Computed values

Compound	Symmetry	Case	Method	Remark	Result
amorphous SiO2 surface bearing 4.1 OH groups per nm²	-	SiH4 adsorbed, surface cell area 1.45 nm²	ωB97M-V//r²SCAN+rVV10	not checked against measurements; one patch of a glass that a learned potential made; the slab has a lower form	adsorption energy of the intact molecule, negative when bound -0.37 eV
Ir thermal ALD on Ir(111) with Ir(C2H4)2(acac) as precursor and N2H4 as co-reactant	-	doses: 10 Pa for 2 s then 100 Pa for 10 s, with 5 s purges, acac: acetylacetonate	a mean-field microkinetic model on r²SCAN+rVV10//rev-vdW-DF2 (worse than guessing on published processes)	this model missed its lab check; the model has no sink for the precursor's carbon, so any that stays limits growth	bottom of the ALD process temperature window, scan of 50–400 °C 250 °C
amorphous InGaZnO4 (a-InGaZnO4)	-	In atom (bonded to 5 O; 3.79 Å from the defect) at an O vacancy holding one H (charge +1; as H on metal; the missing O was bonded to 1 In, 1 Ga and 1 Zn; nearest metals In at 1.9 Å, Ga at 2.3 Å, Zn at 2.4 Å, In at 2.8 Å and In at 3.4 Å)	r2SCAN	not checked against measurements; a learned potential made the glass; without the cell's charged background, about 0.2 eV higher per unit of positive charge; with the core hole its sign may differ	initial-state contribution to the In 1s binding energy shift from the average over In atoms in the defect-free film 0.21 eV; ΔE_B(In 1s, initial state) with respect to the same site in the defect-free cell 0.18 eV
formation of CH2OH* and H* from CH3OH* on the Ru(0001) slab with EtCp preadsorbed at a surface density of 1.9 nm⁻²	-	supercell area of 1.59 nm²	r²SCAN+rVV10//rev-vdW-DF2	the same calculation in rev-vdW-DF2 missed its lab check on clean surfaces' barriers	activation energy (E_a) relative to the adsorbed reactant state 0.67 eV; transition-state energy relative to the separately adsorbed products 1.16 eV
amorphous InGaZnO_x (In/Ga/Zn molar ratio 2/1/1)	-	In atom (bonded to 6 O; 3.84 Å from the defect) at an O vacancy holding two H (charge +2; as one H on metal and a hydroxyl; the missing O was bonded to 2 In and 2 Zn; nearest metals Zn at 1.9 Å, In at 2.2 Å, In at 2.2 Å, Zn at 2.6 Å and Zn at 3.5 Å)	r2SCAN	such values missed their lab check, which had only other elements; a learned potential made the glass	¹¹⁵In quadrupole coupling C_Q (eQV_zz/h) -108 MHz; η (EFG) 0.78
wurtzite Al0.67Sc0.33N(0001) film sandwiched between two Al(111) electrodes under short-circuit boundary conditions	-	8 cation planes thick, ordered alloy with zigzag chains of the rarer cation, fcc Al strained to fit the film, abrupt single-domain model, with 1/3 H added for each outermost cation at its top interface	PBEsol with a finer k-mesh on r²SCAN+rVV10 geometries	not checked against measurements; an electrode reconstructed	ΔE (P_up state minus P_down state) -0.01 J/m2
Cu2O(100) with 5.6 bridging OH per nm² (a model of copper's native oxide)	-	reaction C5H7O2* + H* → Hacac at a full inhibitor layer of acetylacetone (enol) (bound by Hacac + OH* → C5H7O2* + H2O; 2.8 per nm²), 1.43 nm² cell	transition-state theory on optB88-vdW//r²SCAN+rVV10	r2SCAN+rVV10 missed its lab check on layers' densities and losses; the saddle may be that of another motion	log10 of the net rate per site in s⁻¹ at 150 °C, ignoring competing reactions -16.5; log10 of the net rate per site in s⁻¹ at 250 °C, ignoring competing reactions -9.8; log10 of the net rate per site in s⁻¹ at 350 °C, ignoring competing reactions -5.3; log10 of the net rate per site in s⁻¹ at 450 °C, ignoring competing reactions -2.0
decomposition of adsorbed CH2CCCHCHCHCO to adsorbed CH2CCCHCHCH and adsorbed CO on the Rh(211) surface	-	-	rev-vdW-DF2	-	C–C separation in the transition state of the bond undergoing scission 1.72 Å; magnitude of the TS imaginary frequency with the slab atoms held fixed 286 cm⁻¹; Bader charge on the adsorbate in the transition state (net) -0.76 e; change in forward activation energy on including zero-point energy -0.06 eV
Mo2N	I41/amd	Mn on N's site, rich limits set by the pure elements or spontaneous vacancies, ignoring other compounds	r2SCAN	not checked against measurements; the host's order may not be its lowest; the perfect host can distort, which makes this less sure	E_sol(Mn), Mo-rich, μ_Mn = E_bulk(Mn) 4.45 eV; E_sol(Mn), N-rich, μ_Mn = E_bulk(Mn) 4.49 eV
bare Si(100), with buckled dimers (p(2×2))	-	intact adsorbed BMe3, coverage 0.85 per nm²	r²SCAN on r²SCAN+rVV10 geometries	at best metastable, as a reacted form is lower	adsorbate-induced vacuum level shift relative to the adsorbate-free surface 0.34 eV
tetragonal (P42/nmc) ZrO2 with Ge on 25% of the cation sites	-	stress-free, one quasi-random Zr24Ge8O64 cell	r²SCAN+rVV10	the tetragonal cell is distorted, and is tetragonal only on average	mean BEC of Ge 4.07 e; mean BEC of Zr 5.32 e; mean BEC of O -2.51 e
amorphous InGaZnO_x (In/Ga/Zn molar ratio 3/1/1)	-	O atom (bonded to 4 In; 3.81 Å from the defect) at an O vacancy holding one H (charge +1; as H on metal; the missing O was bonded to 3 In and 1 Ga; nearest metals Ga at 2.0 Å, In at 2.3 Å, In at 2.4 Å, In at 2.5 Å and In at 2.9 Å)	r2SCAN	not checked against measurements; a learned potential made the glass; without the cell's charged background, about 0.2 eV higher per unit of positive charge; with the core hole its sign may differ	initial-state contribution to the O 1s binding energy shift from the average over O atoms in the defect-free film 0.17 eV; ΔE_B(O 1s, initial state) with respect to the same site in the defect-free cell 0.14 eV
isolated neutral Sc–Ir atom pair	-	lowest electronic state found, head-on collision, vs. center-of-mass energy	scalar-relativistic LDA	not checked against measurements	distance of closest approach at 300 eV 0.842 Å; distance of closest approach at 1000 eV 0.626 Å; distance of closest approach at 3000 eV 0.4466 Å
wurtzite AlN with Ga on 8.33% of the cation sites and Y on 8.33% of the cation sites	-	stress-free, one quasi-random Al40Ga4Y4N48 cell	r²SCAN+rVV10	-	volumetric mass density 3.760 g/cm³; effective frequency of polar phonons polarized perpendicular to c 625 cm⁻¹; effective polar phonon frequency along c 569 cm⁻¹
(0001)-oriented Ni2Al3 surface	P-3m1, #164	outer planes as cut: Al/Al/Ni/Al at depths of 0.0/1.4/2.5/3.2 Å, axes: 4.0 × 4.0 × 4.9 Å	optB88-vdW//rev-vdW-DF2	not checked against measurements	surface energy per unit area (at mid-range chemical potentials) 2.2 J/m2
monoclinic (P21/c) HfO2 with Al on 3.12% of the cation sites and Ta on 3.12% of the cation sites	-	stress-free, one quasi-random Hf30AlTaO64 cell	PBEsol	not checked against measurements	calculated E_gap (counting any defect levels) 3.6 eV